compound, symmetry, theory, average DOS within approximately ±0.2 eV of the Fermi level [states/eV per atom], DOS spin polarization near E_F [%], largest atomic spin magnetic moment [Bohr magnetons]
Sc3CoIn2, "P4/mmm, #123", r2SCAN meta-GGA, 0.332, 6.70, 1.568